{"formula": "NaMgAs(001) deposited on SrTiN2(001)", "xc": "r²SCAN+rVV10", "ideal work of separation [J m-2]": 0.54, "shortest film–substrate distance [Å]": 2.43, "potential step due to the interface dipole [eV]": 0.34}
{"formula": "P-3m1 CaMg2Sb2(0001) on I-42m Ag2ZnSnS4(001)", "xc": "r²SCAN+rVV10", "ideal work of separation [J m-2]": 0.97, "shortest film–substrate distance [Å]": 2.48, "potential step due to the interface dipole [eV]": -0.69}
{"formula": "cadmium sulfide (0001) contacted by Ta3Sb", "xc": "r²SCAN with HSE06 band edges", "remark": "this method failed its lab check", "Schottky barrier height for electrons [eV]": 0.15, "Schottky barrier height for holes [eV]": 2.01}
{"formula": "cobalt(0001)–1L-antimonene interface", "xc": "r²SCAN+rVV10", "unrelaxed work of adhesion [J m-2]": 1.458, "out-of-plane spacing between the 2D layer and the electrode [Å]": 2.376, "WF of the contact [eV]": 5.067, "ΔE_vac on adding the sheet [eV]": -0.764}